r²SCAN+rVV10 gives C8H12N2S4 (P2_1/c) a mh* normal to the bc plane of 2.8 m_e, a c-axis hole mass mh,c of 15 m_e and a hole effective mass along [010] of 17 m_e.

r²SCAN+rVV10 predicts that MnIn2Zr2Se6 (C2/m) has a hole effective mass mh* at 5° from the (001) normal of 0.16 m_e, a hole effective mass mh* at 5° from [100] of 0.42 m_e and a hole effective mass along [010] of 2.0 m_e.

r²SCAN+rVV10 predicts that K2CuBr2Cl2 (Fmmm) has a hole effective mass along [010] of 0.97 m_e and a c-axis hole mass mh,c of 2.8 m_e.

r²SCAN+U gives Cs2Mo3O(PO4)(P2O7)2 (P2_1/m) a hole effective mass along [010] of 8.1 m_e and a hole eff. mass (4° from c) of 24 m_e.

r2SCAN gives K5InO4 (Pmmn) a c-axis hole mass mh,c of 12 m_e, a hole effective mass along [010] of 18 m_e and an a-axis hole effective mass of 19 m_e.

r2SCAN gives K2Zr2O5 (Pnna) an a-axis hole effective mass of 12 m_e.

r2SCAN gives Rb2TlAcF8 (P2/m) an a-axis hole effective mass of 7.4 m_e and a hole effective mass along [010] of 15 m_e.

r²SCAN+rVV10 predicts that C8H15N3O3S (P-1) has a hole eff. mass (8° from c) of 16 m_e and a m* of holes at 15° from the normal to (100) of 36 m_e.

r2SCAN gives W11MoO36 (Pmmm) an a-axis hole effective mass of 1.2 m_e, a hole effective mass along [010] of 4.9 m_e and a c-axis hole mass mh,c of 5.1 m_e.

r²SCAN+rVV10 gives C28H18N6O10Zn2 (P-1) a hole mass mh at 19° off the b-axis of 4.4 m_e and an effective hole mass 27° away from the [110] direction of 6.8 m_e.

r²SCAN+rVV10 predicts that CdC6O4Cl2·3H2O (C2/c) has a mh* normal to the bc plane of 2.8 m_e, a hole effective mass along [010] of 6.0 m_e and a c-axis hole mass mh,c of 33 m_e.

r2SCAN gives CdCN2 (R-3m) an in-plane (ab) hole effective mass of 1.1 m_e and a c-axis hole mass mh,c of 0.57 m_e.